Calculated properties

formula	system	functional	remark	result
bare TiN(100)	reaction InMe3 → C3H8In* + H* (by C-H scission, on the surface's metal atoms; InMe3 = trimethylindium) at a full inhibitor layer of butanethiol (bound by BuSH → C4H9S* + ½ H2; 5.6 per nm²), less one molecule per cell,, 1.78 nm² cell	rev-vdW-DF2//r2SCAN+rVV10	not checked against measurements; from a constrained structure, not a true saddle; its electronic state is in doubt; the reference layer relaxed to a lower form	activation barrier from the adsorbed state 2.77 eV
OH-terminated amorphous SiO$_{2}$ (4.1 OH nm⁻²)	reaction O-H* + Mn(EtCp)2 → O-Mn(EtCp)* + EtCpH (Mn(EtCp)2 = bis(ethylcyclopentadienyl)manganese), 1.45 nm² cell	rev-vdW-DF2//r2SCAN+rVV10	r2SCAN+rVV10 missed its lab check on barriers; includes a change of spin, on which the methods differ by about 1 eV; one patch of a glass that a learned potential made; the slab has a lower form	activation barrier from the adsorbed state 1.62 eV
OH-terminated amorphous HfO$_{2}$ (6.7 OH nm⁻²)	reaction O-H* + GeCl4 → O-GeCl3* + HCl, 1.19 nm² cell	HSE06-D3(BJ)//r2SCAN+rVV10	r2SCAN+rVV10 missed its lab check on barriers; a higher saddle may lie on the way; one patch of a glass that a learned potential made; the saddle may be that of another motion	activation barrier from the adsorbed state 0.52 eV; energy of the transition state with respect to the separated reactants -0.92 eV
clean (0001) facet of Ru	reaction C4H11OSi* → CH2* + C3H9OSi* at a full inhibitor layer of methoxytrimethylsilane (bound by SiMe3(OMe) → SiC4H11O* + ½ H2; 2.5 per nm²), 1.57 nm² cell	RPBE//r2SCAN+rVV10	r2SCAN+rVV10 missed its lab check on layers' densities and losses; an unconfirmed saddle; some of the layer's molecules broke further as it was packed	barrier height 0.30 eV